Task: estimate the r2SCAN with spin–orbit coupling result for orthorhombic In₃VO₇ in Cmcm.
Answer: valence spin splitting 0.00 meV, valence spin splitting coefficient α 0.00 eV Å, conduction spin splitting 0.00 meV and conduction spin splitting coefficient α 0.00 eV Å

Task: estimate the r2SCAN with spin–orbit coupling result for monoclinic Ba₂SiS₄ in P2₁/c.
Answer: valence spin splitting 0.00 meV, valence spin splitting coefficient α 0.00 eV Å, conduction spin splitting 0.00 meV and conduction spin splitting coefficient α 0.00 eV Å

Q: What does r2SCAN with spin–orbit coupling give for orthorhombic Sr₃ZnO₄ in Cmmm?
A: The valence spin splitting is 0.00 meV, the valence spin splitting coefficient α is 0.00 eV Å, the conduction spin splitting is 0.00 meV and the conduction spin splitting coefficient α is 0.00 eV Å.

Task: estimate the r2SCAN with spin–orbit coupling result for C10H10Cl6OZr in P-1.
Answer: valence spin splitting 0.00 meV, valence spin splitting coefficient α 0.00 eV Å, conduction spin splitting 0.00 meV and conduction spin splitting coefficient α 0.00 eV Å

Task: estimate the r2SCAN with spin–orbit coupling result for orthorhombic Rb₃Cl₂F in Immm.
Answer: valence spin splitting 0.00 meV, valence spin splitting coefficient α 0.00 eV Å, conduction spin splitting 0.00 meV and conduction spin splitting coefficient α 0.00 eV Å

Q: What does r2SCAN with spin–orbit coupling give for orthorhombic CsLiThSe₃ in Cmcm?
A: The valence spin splitting is 0.00 meV, the valence spin splitting coefficient α is 0.00 eV Å, the conduction spin splitting is 0.00 meV and the conduction spin splitting coefficient α is 0.00 eV Å.

Q: What does r2SCAN with spin–orbit coupling give for monoclinic Cs₃SiS₃ in C2/m?
A: The valence spin splitting is 0.00 meV, the valence spin splitting coefficient α is 0.00 eV Å, the conduction spin splitting is 0.00 meV and the conduction spin splitting coefficient α is 0.00 eV Å.

Task: estimate the r2SCAN with spin–orbit coupling result for triclinic C₁₃H₁₃FN₂OS in P1̄.
Answer: valence spin splitting 0.00 meV, valence spin splitting coefficient α 0.00 eV Å, conduction spin splitting 0.00 meV and conduction spin splitting coefficient α 0.00 eV Å

Task: estimate the r2SCAN with spin–orbit coupling result for monoclinic Sr₂Ag₂US₆ in C2/m.
Answer: valence spin splitting 0.00 meV, valence spin splitting coefficient α 0.00 eV Å, conduction spin splitting 0.00 meV and conduction spin splitting coefficient α 0.00 eV Å

Task: estimate the r2SCAN with spin–orbit coupling result for hexagonal Ca₃ReH₇ in P6₃/mmc.
Answer: valence spin splitting 0.00 meV, valence spin splitting coefficient α 0.00 eV Å, conduction spin splitting 0.00 meV and conduction spin splitting coefficient α 0.00 eV Å

Task: estimate the r2SCAN with spin–orbit coupling result for orthorhombic Lu₅Y₃O₁₂ in I2₁2₁2₁.
Answer: valence spin splitting 11 meV, valence spin splitting coefficient α 0.11 eV Å and conduction spin splitting 0.00 meV

Q: What does r2SCAN with spin–orbit coupling give for triclinic C₉H₁₂Cl₂N₄ in P1̄?
A: The valence spin splitting is 0.00 meV, the valence spin splitting coefficient α is 0.00 eV Å, the conduction spin splitting is 0.00 meV and the conduction spin splitting coefficient α is 0.00 eV Å.

Q: What does r2SCAN with spin–orbit coupling give for triclinic C₂₂H₂₈N₆O₈Zn in P1̄?
A: The valence spin splitting is 0.00 meV, the valence spin splitting coefficient α is 0.00 eV Å, the conduction spin splitting is 0.00 meV and the conduction spin splitting coefficient α is 0.00 eV Å.

Q: What does r2SCAN with spin–orbit coupling give for tetragonal RbAgH₂ in I4̄2d?
A: The valence spin splitting is 0.00 meV and the conduction spin splitting is 35 meV.

Task: estimate the r2SCAN with spin–orbit coupling result for orthorhombic NaMg₂AlF₈ in Cmmm.
Answer: valence spin splitting 0.00 meV, valence spin splitting coefficient α 0.00 eV Å, conduction spin splitting 0.00 meV and conduction spin splitting coefficient α 0.00 eV Å

Q: What does r2SCAN with spin–orbit coupling give for monoclinic Bi₃GaSb₂O₁₁ in Pc?
A: The valence spin splitting is 0.00 meV, the conduction spin splitting is 47 meV and the conduction spin splitting coefficient α is 0.27 eV Å.